Simulation summary

SevenNet-0+D3(BJ) (machine-learned potential) gives TiSn₂S₃Se₃ in R3 a bulk modulus of 36 GPa. DFT-r2SCAN predicts that tellurium at the selenium position (TeSe) (6-fold site) in Bi₂Se in P-3m1 (sublattice concentration 1/12) has a density of states within about 0.4 eV of the Fermi level of 0.564 states/eV per atom. DFT-PBEsol predicts that neutral antisite sulfur on the ruthenium sublattice (SRu) in laurite (ruthenium disulfide) (Ru-rich environment, 24 atoms per supercell) has a formation energy of 6.26 eV. DFT-PBEsol gives HfZrGe₄Si₂O₁₆ in C2/m a mean electron effective mass of 0.41 electron masses. DFT (LDA) gives SrSnP in P4/nmm (remark: doubtful: it includes the strain energy of another functional's geometry) a formation energy of -0.78 eV per atom. rSCAN predicts that the (111) face of body-centered cubic gold (film thickness 9.4 Å) has a density of states within about 0.2 eV of the Fermi level of 0.311 states/eV per atom. DFT-PBE gives the (001) face of hafnium phosphide (HfP) in Fm-3m (film thickness 10.5 Å) a work function of 3.63 eV. DFT-PBEsol gives Ca₄Se₃O in Pm-3m a density of 3.735 g/cm³, a mean distance to the nearest neighbour of 2.843 Å, a lattice constant a of 5.685 Å, a mean distance from Se to its 6 nearest neighbours of 2.843 Å and a mean distance from O to its 6 nearest neighbours of 2.843 Å. DFT-PBEsol gives the (11-20) surface of PdAu in P-6m2 (4.2 Å film) a work function of 5.15 eV. DFT-PBEsol predicts that KLaC₂O₆ in Cm has a lowest optical phonon at the zone centre (negative if imaginary) of 78.16 cm⁻¹. DFT (LDA) gives Co2Br5Cl in Amm2 a mean electron effective mass of 1.20 electron masses. GFN1-xTB (tight binding) gives SnCSi₁₀ in C222 a bulk modulus of 98 GPa.